DFT results

compound	symmetry	system	functional	result
RuCuAl	Fmmm	-	r2SCAN meta-GGA	mean density of states in a window of roughly ±0.2 eV centred on EF 0.494 states/eV per atom; Drude ħω_p (rms average over x, y and z) 3.388 eV; orientation-averaged ρλ product 16.76 10⁻¹⁶ Ω m²
Ti3MoSi2	P-3m1	-	revTPSS	mean density of states in a window of roughly ±0.2 eV centred on EF 0.726 states/eV per atom
CoRu3	C2/m	-	HSE12s	mean density of states in a window of roughly ±0.2 eV centred on EF 0.773 states/eV per atom; average vF 5.349 10⁵ m/s
Ta2WTi	Fm-3m	in the unit cell of Ta2WRu	r2SCAN meta-GGA	mean density of states in a window of roughly ±0.2 eV centred on EF 1.328 states/eV per atom; Drude ħω_p (rms average over x, y and z) 8.034 eV; orientation-averaged ρλ product 4.283 10⁻¹⁶ Ω m²